First-principles data

With r2SCAN meta-GGA, we obtain for the (0001) surface of Eu2Pd6Si (space group R-3m) a surface formation energy of 1.16 J/m^2.

Calculations on Ag2GaAlO4 (space group Pc) with HSE06 hybrid DFT yield a theoretical band-gap energy of 2.16 eV.

With r2SCAN meta-GGA, we obtain for the (100) face of silver tantalate (AgTaO3) (space group C2/c) a surface formation energy of 0.67 J/m^2.

Calculations on Ni8O7 (space group Fm-3m) with r2SCAN meta-GGA yield an atomic volume of 9.3 Å³ per atom.

With HSE06 hybrid DFT, we obtain for CsCuZrSe2S (space group Cmcm) a theoretical minimum direct band gap of 1.22 eV and a bandgap calculated with spin–orbit coupling (SOC) of 1.19 eV.

With r2SCAN meta-GGA, we obtain for MgPd2In (space group I4/mmm) an E_f of -0.70 eV/atom.

Calculations on Cd5(SH)S4Cl (space group Pmn2_1) with G0W0 from r²SCAN yield a theoretical G₀W₀ gap of 2.80 eV.

Calculations on LiCa2IBr2ClF (space group P-1) with r²SCAN+rVV10 yield a ρ of 2.94 g/cm^3, a formation energy with respect to competing phases of 92 meV per atom and a cohesive energy per atom of 4.05 eV/atom.